[DFT (PBE)] PbO (P4/nmm): static relative permittivity = 14.5; vs expt.: static permittivity 25.9 (tetragonal, 298 K)